Calculated properties

the Rh(CH₂CHCH₂)₂* + O* → Rh(CH₂CHCH₂)(CH₂CHCH)* + OH* step on the (111) surface of Rh was studied in rev-vdW-DF2, where its C–H distance in the transition state, breaking bond equals 1.34 Å, its dTS(H-O), forming bond equals 1.27 Å, its magnitude of the imaginary frequency at the transition state in the rigid-slab approximation equals 1407 cm^-1, its q_ads(TS), net Bader charge equals -0.63 e and its ZPE difference between transition state and initial state equals -0.16 eV.

Within rev-vdW-DF2, (CH₃)₂NNH₂(a) → CH₃N(CH₂)NH₂(a) + H(a) on the Mo(110) facet is found to have a C–H distance in the transition state, breaking bond of 1.43 Å, a magnitude of the imaginary frequency at the transition state in the rigid-slab approximation of 1089 cm^-1, a q_ads(TS), net Bader charge of -0.31 e and a ZPE difference between transition state and initial state of -0.16 eV.

the reaction Ru(EtCp)2* → Ru(cyclo[C(CHCH3)CHCHCHCH])(EtCp)* + H* on Ru(0001) precovered with 10.1 H per nm² (1.59 nm² surface supercell) was studied in rev-vdW-DF2 (remark: the search may have missed a lower arrangement of the layer), where its C–H distance in the transition state, breaking bond equals 1.45 Å, its magnitude of the imaginary frequency at the transition state in the rigid-slab approximation equals 854 cm^-1, its q_ads(TS), net Bader charge equals -0.04 e and its ZPE difference between transition state and initial state equals -0.14 eV.

Within rev-vdW-DF2, the reaction CH3CH2C* → CH3CHC* + H* on Ir(211) is found to have a C–H distance in the transition state, breaking bond of 1.48 Å, a magnitude of the imaginary frequency at the transition state in the rigid-slab approximation of 693 cm^-1, a q_ads(TS), net Bader charge of -0.25 e and a ZPE difference between transition state and initial state of -0.13 eV.